First-principles data

When β-GaAlO3 is calculated with HSE06 hybrid DFT, the total (electronic + ionic) dielectric constant is 10.
We ran HSE06 hybrid DFT on Mg2CdO3 (space group P-3m1) and found that its total (electronic + ionic) dielectric constant is 14.